r2SCAN+rVV10 gives RbBr3 [P4/mmm] an E_f of -1.0 eV atom⁻¹. In the lab, RbBr3 (Pnma) shows a formation enthalpy of -100 kcal/mol (298 K).